Simulation summary

Within DFT-r2SCAN, the H-decorated V_Si near the SiO₂/polar-face 4H-SiC interface (in the 4H-SiC, 0.7 Å away from interface 1 with SiO₂, Si face (0001)) (remark: one site in one model; a metastable level in HSE06; the passivant doesn't stay bonded at the defect; the defect moves or rebonds away from this site; includes a wider rearrangement of the stack; its depth differs with its charge; the same calculation in HSE06 missed its lab check) is found to have a thermodynamic charge-state transition energy (+3/+2) measured from the valence band top of 4H-SiC of 0.74 eV.